Crystal, Symmetry, Method, Remark, Result, experimental value
Li3PO4, Pnma, HSE06, -, computed minimum direct band gap 7.87 eV; computed band gap with SOC 7.87 eV, "band gap = 8.0 eV (γ, single crystal)"
AgCuHgSnSe4, I-4, HSE06, -, "computed minimum direct band gap 0.27 eV; computed band gap with SOC 0.18 eV; computed direct gap Eg,dir with spin-orbit coupling included 0.18 eV", -
C₂H₇N₇, "Pnma, No. 62", HSE06, -, computed minimum direct band gap 6.34 eV; computed band gap with SOC 6.34 eV, -
Mg4PuN5, I4/m, HSE06, -, computed minimum direct band gap 2.28 eV, -
Cs2 F1 Rb1 Se1, "P4/mmm, No. 123", HSE06, -, computed minimum direct band gap 2.76 eV; computed band gap with SOC 2.69 eV, -
Cl6 Li3 Mn1, "P2₁/c, No. 14", r2SCAN+U, -, computed minimum direct band gap 1.14 eV, -
Au5 Fr1 Rb4, "P4/mmm, No. 123", HSE06, -, "computed minimum direct band gap 1.75 eV; computed band gap with SOC 0.43 eV; computed direct gap Eg,dir with spin-orbit coupling included 1.35 eV", -
Ca(OH)Cl·4H₂O, "P1̄, No. 2", r2SCAN+rVV10, -, computed minimum direct band gap 5.30 eV, -
LiH₂AsO₄ (lithium dihydrogen arsenate), "Pna2₁, No. 33", r2SCAN, -, computed minimum direct band gap 5.02 eV, -
wurtzite-derived zinc silicon nitride, -, HSE06, -, computed minimum direct band gap 5.17 eV; computed band gap with SOC 4.86 eV, -
K3 S6 Sc1 Y2, "C2/m, No. 12", HSE06, -, computed minimum direct band gap 3.58 eV; computed band gap with SOC 3.08 eV, -
BiCmO3, C2/m, HSE06, -, computed minimum direct band gap 3.07 eV; computed band gap with SOC 2.22 eV, -
ScOF (scandium oxyfluoride), "Pmmn, No. 59", HSE06, -, computed minimum direct band gap 6.55 eV; computed band gap with SOC 6.50 eV, -
As1 Eu2 O1 Sb1 Sr2, "I4mm, No. 107", HSE06, -, computed minimum direct band gap 0.77 eV, -
C29H33BNO2P, P1, HSE06, -, computed minimum direct band gap 4.43 eV; computed band gap with SOC 4.38 eV, -
Cl1 N3 Pr6 S4, "Pnma, No. 62", HSE06, 4f levels left out, computed minimum direct band gap 1.95 eV, -
As2 Ge1 Rb2, "Ibam, No. 72", r2SCAN+rVV10, -, computed minimum direct band gap 1.45 eV, -
Cd1 F6 Na2 Ni1, "P2₁/c, No. 14", r2SCAN+U, -, computed minimum direct band gap 4.17 eV, -
ordered Na₀.₅Li₀.₅ZnF₄, "C2/m, No. 12", r2SCAN, -, computed minimum direct band gap 0.88 eV, -
K2 Mg2 O6 Te1, "C2/m, No. 12", HSE06, -, "computed minimum direct band gap 5.27 eV; computed band gap with SOC 4.96 eV; computed direct gap Eg,dir with spin-orbit coupling included 5.27 eV", -
Ca₂Al(OH)₆I·2H₂O, "P1, No. 1", HSE06, -, "computed minimum direct band gap 5.61 eV; computed band gap with SOC 5.28 eV; computed direct gap Eg,dir with spin-orbit coupling included 5.35 eV", -
Cs3 Pr1 Se6 Sm2, "C2/m, No. 12", HSE06, 4f levels left out, computed minimum direct band gap 2.95 eV, -
Al1 F8 Hg2 Na1, "C2/m, No. 12", HSE06, -, "computed minimum direct band gap 4.31 eV; computed band gap with SOC 4.04 eV; computed direct gap Eg,dir with spin-orbit coupling included 4.21 eV", -
C₃₈H₃₀Ge₂O₂Pt, "P1̄, No. 2", r2SCAN+rVV10, -, computed minimum direct band gap 1.70 eV; computed band gap with SOC 1.67 eV, -